DFT-r2SCAN run on LiIrB [Fddd] finished: calculated density = 9.57 g/cm³, energy relative to competing phases = 71 meV per atom, cohesive energy per atom = 5.47 eV per atom, density of states at the Fermi energy = 0.08 per eV per atom